Computed values

diamond cubic Si (Fd-3m), S$_{\mathrm{Si}}$–F$_{\mathrm{i}}$ pair, in its lowest form at each charge | DD-r2SCAN | lowest principal value of the defect elastic dipole, q = +1, Fermi energy at the valence-band maximum (expansion positive): 0.0 eV | middle eigenvalue of the elastic dipole tensor, charge state +1, E$_{F}$ at the valence band maximum (positive for lattice expansion): 0.3 eV | P$_{max}$(q = +1, E$_{F}$ = E$_{VBM}$), largest eigenvalue of the elastic dipole tensor (positive = expansion): 20.8 eV
alpha-Al$_{2}$O$_{3}$ (R-3c), In$_{\mathrm{i}}$ defect, in the lowest form on its migration path | hybrid DFT (HSE06) (remark: a rival form or path lies close; not checked against measurements) | lowest principal value of the defect elastic dipole, q = +1, Fermi energy at the valence-band maximum (expansion positive): 37.4 eV | middle eigenvalue of the elastic dipole tensor, charge state +1, E$_{F}$ at the valence band maximum (positive for lattice expansion): 41.9 eV | P$_{max}$(q = +1, E$_{F}$ = E$_{VBM}$), largest eigenvalue of the elastic dipole tensor (positive = expansion): 56.1 eV